Q: What does DFT (PBEsol) give for delafossite AgTaN2 (+1% biaxial strain in (11-20), no Poisson relaxation) (remark: doubtful)?
A: The m_e* is 0.33 m_e.

Task: estimate the revPBE result for a freestanding sheet of Sn3V2O8 (biaxially strained in plane by +1.2%).
Answer: m_e* 1.33 m_e

Task: estimate the DFT (PBEsol) result for SnGeCO (R3m).
Answer: m_e* 0.25 m_e

Task: estimate the DFT (PBEsol) result for K2NiF4-type dicalcium silicate (under biaxial strain of -1% in the (110) plane).
Answer: m_e* 0.60 m_e

Q: What does r2SCAN+rVV10 give for GeSb2Se4 (R3m) (remark: doubtful: the gap is so narrow that the bands may be inverted)?
A: The m_e* is 0.61 m_e.

Q: What does r2SCAN meta-GGA give for Cd4Zn2SSe5 (P3m1) (under biaxial strain of -1% in the (0001) plane)?
A: The m_e* is 0.11 m_e.

Q: What does DFT (PBE) give for ordered LiTa0.5Nb0.5O3 (R-3) (under biaxial strain of +0.8% in the (0001) plane)?
A: The m_e* is 0.61 m_e.

Q: What does DFT (PBE) give for K2GeBr6 (P4/mnc)?
A: The m_e* is 0.50 m_e.

Q: What does rev-vdW-DF2 give for ordered Sn0.2Ge0.8S0.2Te0.8 (R3m) (uniaxial strain ∥ [11-20]: +0.5%)?
A: The m_e* is 0.26 m_e.

Task: estimate the DFT-LDA result for ordered CuIn0.5Al0.5O2 (P-3m1).
Answer: m_e* 0.53 m_e

Task: estimate the r2SCAN meta-GGA result for chalcopyrite-type zinc germanium phosphide.
Answer: m_e* 0.76 m_e

Q: What does DFT-LDA give for ordered AlP0.25As0.5Sb0.25 (R3m)?
A: The m_e* is 0.34 m_e.